With DFT (LDA), we obtain for vacancy-compensated Ca-doped Pca2₁ Hf0.5Zr0.5O2, Ca on 3.12% of cation sites and vacancies on 1.56% of O sites ((001) film, +2% biaxial strain, Zr16Hf15CaO63 SQS cell, single domain, axis 1 = long axis, axis 3 ∥ P (fluorite reference)) (remark: not checked against measurements) an e33 piezoelectric coefficient of -2.00 C/m², an e31 piezoelectric coefficient of -1.93 C/m², an e32 piezoelectric coefficient of -1.68 C/m², an e15 piezoelectric coefficient of -0.38 C/m² and an e24 piezoelectric coefficient of 0.55 C/m².

With LAK on r2SCAN geometries, we obtain for an O atom (bonded to 1 In, 1 Ga and 1 Zn; 3.18 Å from the defect) at interstitial H (charge +1; as a hydroxyl; nearest metals Zn at 2.5 Å, Ga at 2.6 Å, In at 2.6 Å, Zn at 2.9 Å and In at 3.1 Å) in amorphous InGaZnO4 (cooled at 270 K/ps) (remark: such values missed their lab check; a learned potential made the glass) a ¹⁷O C_Q of 4.86 MHz.

Calculations on the reaction 1/2 [RhCl3]2(g) + 3/2 SiH4(g) → Rh(s) + 3/2 SiCl2(g) + 3 H2(g) with optB88-vdW//rev-vdW-DF2 (remark: this method missed its lab check, putting depositions too far uphill) yield a reaction energy (electronic) of -1.87 eV, a Gibbs reaction energy at 200 °C, all gases at 1 bar each of -3.50 eV, a Gibbs reaction energy at 300 °C, all gases at 1 bar each of -3.81 eV and a Gibbs reaction energy at 400 °C, all gases at 1 bar each of -4.11 eV.

With RPBE, we obtain for Pd diffusion along the Σ9 (221)[1-10] symmetric tilt grain boundary in fcc Au (remark: the same calculation in r2SCAN missed its lab check) a Pd_Au–V_Au pair migration barrier along [1-10] of 0.74 eV and a Pd_Au–V_Au pair migration barrier along [11-4] of 0.74 eV.

With DFT (r2SCAN), we obtain for an interstitial C atom close to the interface between SiO2 and 4H-SiC(1-100) (in SiO2 (amorphous), d = 5.7 Å from interface 1, bonded neighbours 1 O + 1 Si and 1 O + 2 Si in charge states +2 and -2, respectively) (remark: one site in one model; a metastable level in HSE06; includes a wider rearrangement of the stack; the same calculation in HSE06 missed its lab check) an E(+1/0) − EV in terms of the 4H-SiC valence band edge of 0.08 eV.

With ωB97M-V/C-PCM//B3LYP-D4, we obtain for HF attack on cluster-modeled low-k organosilicate (SiF3-CH3) in water with Si-C bond rupture (1 further explicit water, etchant at 1 mol/L, associative path) (remark: this method missed its lab check; in ωB97M-V/SMD it lies below a neighboring minimum, so is no barrier from that side) a Gibbs energy of activation for TS1 measured from the separated reactants (Si-F formation and H transfer, 25 °C) of 58.4 kJ/mol.

With hybrid DFT (HSE06), we obtain for wurtzite Al0.75Sc0.25N with Zr on 18.8% of the cation sites and compensating vacancies on 6.25% of the cation sites (stress-free, one quasi-random Al24Sc12Zr9N48 cell, single domain) (remark: not checked against measurements) an elastic stiffness coefficient c11 (Voigt notation) of 270 GPa, an elastic stiffness coefficient c12 (Voigt notation) of 162 GPa, an elastic stiffness coefficient c13 (Voigt notation) of 131 GPa, an elastic stiffness coefficient c33 (Voigt notation) of 169 GPa and an elastic stiffness coefficient c44 (Voigt notation) of 119 GPa.

Calculations on the gas-phase dissociation ZrF3(NMe2)⁺ → ZrF2(NMe2)⁺ + F with ωB97M-V//ωB97X-D3(BJ) (remark: not checked against measurements) yield an energy of dissociation at 0 K of 4.87 eV.